{"compound": "RhAcSi3(110) surface", "space_group": "Cmcm, orthorhombic", "method": "r2SCAN", "work function Φ [eV]": 3.71}
{"compound": "Sn3Sb2SeI4", "space_group": "R3m", "method": "r²SCAN+rVV10", "ΔEf [eV/atom]": -0.36}
{"compound": "Si5P3H", "space_group": "R3m, rhombohedral", "method": "r2SCAN", "magnetic moment [μB/atom]": 0.00}
{"compound": "RhTa3Ge2C", "space_group": "P3m1, trigonal", "method": "r2SCAN", "ΔEf [eV/atom]": -0.33}
{"compound": "Pd9Ac8Se12", "space_group": "I-42d, tetragonal", "method": "HSE06", "calculated minimum direct energy gap [eV]": 1.34}
{"compound": "Cd14GeTe16(11-3) surface", "space_group": "P1, triclinic", "method": "r²SCAN+rVV10", "remark": "may be polar", "specific surface energy [J m⁻²]": 0.39}
{"compound": "CuLi3S2", "space_group": "Ibam, orthorhombic", "method": "HSE06", "mean atomic volume [Å^3/atom]": 16.1}
{"compound": "NiRuPt4", "space_group": "P3m1", "method": "r2SCAN", "ρ_calc [g/cm³]": 18.06, "ΔE vs. competing phases [meV per atom]": 58, "E_coh per atom [eV/atom]": 5.63, "DOS at the Fermi level [per eV per atom]": 1.01}
{"compound": "La3GeTe2", "space_group": "Fddd, orthorhombic", "method": "r²SCAN+D4", "mean atomic volume [Å^3/atom]": 33.1}
{"compound": "Rh2Ba3O9(10-10) surface", "space_group": "P63/mmc, hexagonal", "method": "r2SCAN", "specific surface energy [J m⁻²]": 0.44}
{"compound": "In3NaSe3", "space_group": "Pnnm, orthorhombic", "method": "r²SCAN+rVV10", "magnetic moment [μB/atom]": 0.00}
{"compound": "stannite copper cadmium germanium selenide", "space_group": "I-42m, tetragonal", "method": "r²SCAN+rVV10", "magnetic moment [μB/atom]": 0.00}